When C12H4F4Cl2Se2 in P-1 is calculated with HSE06+D3, the a-axis length is 6.100 Å, the unit-cell parameter b is 7.406 Å, the c-axis length is 7.998 Å, the ρ_calc is 2.235 g/cc, the mean nearest-neighbour (NN) spacing is 1.336 Å and the shortest bond length from C to its first coordination sphere is 1.082 Å. We ran optB88-vdW on a two-dimensional (2D) nanosheet of CoFeIP (in-plane εxx = εyy = +1%) and found that its electronic DOS in a window of about ±0.2 eV centered on the Fermi energy is 0.788 states/eV per atom. We ran DFT-HSE06 on InSr in #63 and found that its mean atomic volume is 35.6 A^3/atom. When Ba2ZrTiO6 in P4/mmm is calculated with DFT-r2SCAN, the a-axis length is 4.120 Å, the c-axis length is 8.170 Å, the ρ_calc is 6.104 g/cc and the mean nearest-neighbour (NN) spacing is 2.182 Å. When CdNiPt4 in #123 is calculated with DFT-r2SCAN, the mean atomic volume is 15.1 A^3/atom. When ZrRuMnAl in F-43m is calculated with DFT-PBEsol, the Debye characteristic temperature from elastic data is 437.9 K. When Ge6PbSi5 in #21 is calculated with MN12-SX, the calculated Eg (direct) is 0.659 eV. We ran DFT-r2SCAN on Ga2SSe2 in Cc and found that its formation enthalpy is -0.74 eV atom⁻¹. When AsBaCdF in #129 (ε_[001] = -1.5%, uniaxial) is calculated with DD-RSH-CAM, the calculated Eg (direct) is 1.840 eV. When ordered Rb0.5K0.5CuC2 in #115 is calculated with DFT-HSE06, the effective mass of electrons is 0.47 mₑ. When AsHgP in #160 is calculated with DFT-PBEsol, the formation enthalpy is 0.09 eV atom⁻¹. We ran DFT-PBEsol on AgCuGa2O4 in #187 and found that its isotropic shear modulus μ (Hill approximation) is 54.04 GPa, its Young's modulus (Voigt–Reuss–Hill average) is 145.8 GPa, its stiffness matrix element C11 is 245.0 GPa, its stiffness matrix element C12 is 88.66 GPa and its stiffness matrix element C13 is 94.15 GPa. We ran RPA@r2SCAN on Al2Ru in #225 and found that its formation enthalpy is -0.30 eV atom⁻¹. When inverse perovskite AlCYb3 is calculated with DFT-PBEsol (remark: doubtful: two programs disagree under PBEsol), the electronic DOS in a window of about ±0.2 eV centered on the Fermi energy is 1.580 states/eV per atom. We ran DFT-HSE06 on NaAgI6 in P-1 (+1.5% biaxial strain in the (001) plane) and found that its a-axis length is 4.808 Å, its unit-cell parameter b is 7.796 Å, its c-axis length is 10.24 Å, its ρ_calc is 3.932 g/cc, its mean nearest-neighbour (NN) spacing is 2.768 Å and its shortest bond length from I to its first coordination sphere is 2.689 Å. When HITeZr in #160 is calculated with r2SCAN+rVV10+SOC, the effective mass of electrons is 0.66 mₑ.